Ta2W2Cu (space group I4/mmm)
functional: r2SCAN meta-GGA
ρ_calc: 16.54 g/cm3
mean distance to the closest neighbouring atom: 2.717 angstrom
a: 3.205 angstrom
lattice constant c: 15.51 angstrom
average of the 8 shortest interatomic distances from the Cu site: 2.704 angstrom

TaTi3Al8 (space group Cm)
functional: r2SCAN meta-GGA
ρ_calc: 4.751 g/cm3
mean distance to the closest neighbouring atom: 2.714 angstrom
a: 7.813 angstrom
unit-cell parameter b: 7.976 angstrom
lattice constant c: 6.369 angstrom
angle β between the conventional lattice vectors a and c: 107.8 degrees

V3NbNi2 (space group P4/mmm)
functional: DFT (PBEsol)
ρ_calc: 7.774 g/cm3
mean distance to the closest neighbouring atom: 2.528 angstrom
a: 3.085 angstrom
lattice constant c: 8.150 angstrom
average of the 14 shortest interatomic distances from the Ni site: 2.710 angstrom

Mn6Zn7 (space group R-3m)
functional: r2SCAN meta-GGA
remark: not the ground state
ρ_calc: 6.892 g/cm3
mean distance to the closest neighbouring atom: 2.576 angstrom
a: 4.935 angstrom
lattice constant c: 26.98 angstrom
average distance from the Mn site to its first coordination shell: 2.917 angstrom